| Compound | Case | Theory | Remark | Result |
|---|---|---|---|---|
| clean RuAl(110) surface | F atom (bonded to Al and 2 Ru of the surface) of reacted SF4 (split into FS (on Ru), F (on Al) and 2 × F (on Al and Ru)), coverage 1.00 per nm² | RPBE ΔSCF on r2SCAN+rVV10 geometries | its lab check passed, but had no case like this; other products may be lower | F 1s binding energy (referenced to the Fermi level, calibrated to one measured line) 684.17 eV |
| silanol-terminated SiO2 (α-cristobalite, (101) face) with 4.9 single ≡Si–OH sites per nm² | F atom (bonded to Al; accepting 2 H bonds from O) of intact adsorbed AlMe2F, coverage 0.61 per nm² | PBEsol ΔSCF on r2SCAN+rVV10 geometries | its lab check passed, but had no case like this | F 1s XPS binding energy referred to the vacuum level of the surface before adsorption and calibrated to a single measured peak 691.15 eV |